Computed values

r2SCAN+SOC gives In replacing Au (12-fold site) in Sr2Pd5Au5 (space group No. 47) (1 in every 10 substituted) (remark: doubtful: it includes the strain energy of another functional's geometry) a substitution energy of -0.5 eV.
GGA-PBEsol gives Cd replacing In in Ba2Zn4InGe3 (space group No. 115) (1 in every 4 substituted) a substitution energy of 0.3 eV.
rVV10 predicts that In replacing Pt in orthorhombic PtSi (1 in every 16 substituted) (remark: doubtful: it includes the strain energy of another functional's geometry) has a substitution energy of 3.2 eV.
PET-OMAD-S (machine-learned potential) predicts that B replacing Ge (site 2 of 2) in Ag4CdGe2S7 (space group No. 9) (1 in every 4 substituted) has a substitution energy of 0.4 eV.
rev-vdW-DF2 gives Sr replacing Ba in BaAg2BiAs (space group No. 129) (1 in every 8 substituted) a substitution energy of 0.4 eV.
r2SCAN+D3(BJ) predicts that Y replacing Ba in ordered Ba0.5Ca0.5O (space group No. 62) (1 in every 8 substituted) (remark: doubtful: it includes the strain energy of another functional's geometry) has a substitution energy of 0.5 eV.
r²SCAN gives Zn substituting for Cu in AgCu2O4 (space group C2/c) (1 in 8) a substitution energy of -0.7 eV.
r2SCAN+SOC predicts that Al replacing Ga in Hf2Mn3Ga (space group No. 194) (1 in every 6 substituted) (remark: doubtful: it includes the strain energy of another functional's geometry) has a substitution energy of 0.0 eV.